Calculated properties

1. LiTlNd2Mo4O16 in C2/c, interstitial H: r2SCAN with HSE06 band edges unpaired electrons (charge -1) 2
2. Sr4Hf3SnO12 in P-1, Sn vacancy: r2SCAN with HSE06 band edges unpaired electrons (charge +4) 2
3. Ca2LaNbO6 in Pc, Ca vacancy, site 2a at 0.23 0.25 0.75: r2SCAN with HSE06 band edges (remark: further charges may be stable) unpaired electrons (charge -1) 1
4. Ge1 O6 Sr1 Te1 in No. 149, native oxygen interstitial: r2SCAN with HSE06 band edges unpaired electrons (charge +2) 0.00
5. O24 P6 Sr1 Zr4 in No. 148, oxygen monovacancy, crystallographic site 18f, atomic coordinates (0.0, 0.18, 0.09): r2SCAN with HSE06 band edges unpaired electrons (charge -2) 2
6. Ba3 Mg1 O9 Sb2 in No. 194, nickel atom occupying a magnesium lattice site: r2SCAN with HSE06 band edges unpaired electrons (charge -2) 2
7. Ba2YTaO6 in I4/m, Ba on Y's site: r2SCAN with HSE06 band edges unpaired electrons (charge +2) 1
8. double perovskite Ba2CaTeO6, calcium-on-tellurium antisite: r2SCAN with HSE06 band edges unpaired electrons (charge 0) 2
9. Li4Ta3NbO12 in R3, Ti on Ta's site, site 3a at 0 0 0.89: r2SCAN with HSE06 band edges unpaired electrons (charge -1) 0.00
10. Li4 O5 U1 in No. 87, cerium atom occupying a lithium lattice site: r2SCAN with HSE06 band edges (remark: further charges may be stable) unpaired electrons (charge +1) 2
11. O6 Pt3 Zn1 in No. 65, fluorine atom occupying an oxygen lattice site, on the 4j site with fractional coordinates 0, 0.15, 0.5: r2SCAN with HSE06 band edges (remark: further charges may be stable) unpaired electrons (charge -1) 2
12. anatase titania, molybdenum atom occupying a titanium lattice site: r2SCAN with HSE06 band edges (remark: further charges may be stable) unpaired electrons (charge 0) 2
13. double perovskite Sr2InTaO6, tantalum monovacancy: r2SCAN with HSE06 band edges unpaired electrons (charge +3) 2, unpaired electrons (charge +2) 1, unpaired electrons (charge +1) 0.00, unpaired electrons (charge -1) 0.00
14. As1 Ba1 Li1 in No. 187, native barium interstitial: r2SCAN+rVV10 with HSE06 band edges (remark: further charges may be stable) unpaired electrons (charge 0) 0.00
15. BaZn3V2O8(OH)2 in R-3m, V vacancy: r2SCAN with HSE06 band edges (remark: By its imaginary polar vibration the perfect crystal would distort at 0 K, and these numbers are for the undistorted form) unpaired electrons (charge +3) 2
16. ordered In0.5Al0.5N in No. 26, native nitrogen interstitial: r2SCAN with HSE06 band edges (remark: further charges may be stable) unpaired electrons (charge +3) 0.00
17. lanthanum oxyorthosilicate in No. 15, zirconium atom occupying a lanthanum lattice site, crystallographic site 8f, atomic coordinates (0.15, 0.12, 0.83): r2SCAN with HSE06 band edges unpaired electrons (charge -1) 2
18. Mg3 O6 W1 in No. 148, magnesium monovacancy: r2SCAN with HSE06 band edges unpaired electrons (charge +3) 1, unpaired electrons (charge +2) 0.00, unpaired electrons (charge +1) 1, unpaired electrons (charge 0) 0.00, unpaired electrons (charge -1) 1, unpaired electrons (charge -2) 0.00
19. Cu2WO4 in P-1, interstitial O: r2SCAN with HSE06 band edges unpaired electrons (charge 0) 2
20. Sr3ScP3 in P21/c, Sc on Sr's site, site 4e at 0.31 0.74 0.79: r2SCAN+rVV10 with HSE06 band edges (remark: further charges may be stable) unpaired electrons (charge -1) 2
21. B2 Cs1 Nb1 O6 in No. 31, native boron interstitial: r2SCAN with HSE06 band edges unpaired electrons (charge +1) 0.00
22. strontium yttrium tantalate in No. 14, tantalum monovacancy: r2SCAN with HSE06 band edges unpaired electrons (charge +1) 2
23. yttrium oxyfluoride in No. 62, carbon atom occupying an oxygen lattice site: r2SCAN with HSE06 band edges unpaired electrons (charge +2) 2
24. Ba1 H2 O4 Sn2 in No. 11, hydrogen monovacancy, Wyckoff position 2e at (0.7, 0.25, 0.78): r2SCAN+rVV10 with HSE06 band edges (remark: further charges may be stable) unpaired electrons (charge +1) 0.00, unpaired electrons (charge 0) 1, unpaired electrons (charge -1) 0.00
25. hexagonal barium monoaluminate in No. 173, oxygen monovacancy, 6c position, (x, y, z) = (0.18, 0.68, 0.74): r2SCAN with HSE06 band edges (remark: further charges may be stable) unpaired electrons (charge +2) 0.00, unpaired electrons (charge +1) 1, unpaired electrons (charge 0) 0.00
26. In2 Se4 Sr1 in No. 70, indium-on-selenium antisite, 32h site at (0.02, 0.25, 0.59): r2SCAN+rVV10 with HSE06 band edges unpaired electrons (charge +2) 1
27. Zn2SiO4 in I-42d, interstitial Si: r2SCAN with HSE06 band edges unpaired electrons (charge +4) 0.00, unpaired electrons (charge +3) 1, unpaired electrons (charge +2) 0.00, unpaired electrons (charge 0) 0.00
28. 8H-silicon carbide, aluminum atom occupying a carbon lattice site, 2b site (1/3, 2/3, 0.22): r2SCAN with HSE06 band edges (remark: further charges may be stable) unpaired electrons (charge +3) 2
29. AgVO3·H2O in Pnma, Mo on V's site: r2SCAN+rVV10 with HSE06 band edges unpaired electrons (charge -1) 2
30. Ca4Si2O7F2 in P21/c, O on F's site, site 4e at 0.43 0.51 0.6: r2SCAN with HSE06 band edges unpaired electrons (charge +1) 0.00, unpaired electrons (charge 0) 1, unpaired electrons (charge -1) 0.00
31. Hf2 Mg1 O5 in No. 63, niobium atom occupying a hafnium lattice site: r2SCAN with HSE06 band edges unpaired electrons (charge -3) 0.00
32. La2 O9 Si1 Ti2 in No. 12, silicon monovacancy: r2SCAN with HSE06 band edges unpaired electrons (charge +4) 2